First-principles data

RPBE//rev-vdW-DF2 run on NO adlayer on the Al-terminated NiAl (100) facet, 1.0 nm² of surface per periodic cell (remark: not checked against measurements; the surface itself rearranges; at best metastable in rev-vdW-DF2) finished: mean adsorption energy per adsorbate (negative if bound) (11.0 per nm²) = -2.33 eV
optB88-vdW//rev-vdW-DF2 run on adlayer of cod on Al/Cu-terminated θ-CuAl2(101), 1.88 nm² cell, cod: 1,5-cyclooctadiene (remark: not checked against measurements) finished: mean adsorption energy per adsorbate (negative if bound) (0.5 per nm²) = -0.57 eV, mean adsorption energy per adsorbate (negative if bound) (1.6 per nm²) = -0.78 eV, mean adsorption energy per adsorbate (negative if bound) (2.1 per nm²) = -0.83 eV, mean adsorption energy per adsorbate (negative if bound) (3.2 per nm²) = -0.73 eV
optB88-vdW//rev-vdW-DF2 run on adlayer of cod on Al/Cu-terminated η2-CuAl(001) (axes b < c < a), 1.48 nm² cell, cod: 1,5-cyclooctadiene (remark: not checked against measurements; a forced packing, past saturation) finished: mean adsorption energy per adsorbate (negative if bound) (3.4 per nm²) = -1.06 eV, mean adsorption energy per adsorbate (negative if bound) (4.1 per nm²) = -0.32 eV